Crystal & Space group & System & Theory & Remark & Computed energy band gap [eV] \\
\hline
(100) Hf$_2$TiCrN$_4$ surface & I$\bar{4}$m2 & d$_{slab}$ = 10.9 Å & hybrid DFT (HSE06) & doubtful & 0.0 \\
niobium & - & thin film exposing the (001) face, t ≈ 14 Å, outermost Nb atoms replaced with Ta & hybrid DFT (HSE06) & - & 0.0 \\